At the PBEsol ΔSCF on r2SCAN+rVV10 geometries level, a surface Ga atom (bonded to 5 O, and to O of the adsorbate; 1.7 Å below the adsorbate-free surface's top heavy atom) beside the adsorbed product of the step O-H* + AlMe2(OiPr) → O-AlMe(OiPr)* + CH4 on hydroxylated β-Ga₂O₃(010) at a terminal OH coverage of 5.8 nm⁻² and a bridging OH coverage of 5.8 nm⁻² (adsorption density 0.73 nm⁻²) (remark: its lab check passed, but had no case like this; the product may have lower forms) shows a core-level Ga 2p3/2 binding-energy shift (relative to the substrate's own line) of 0.04 eV.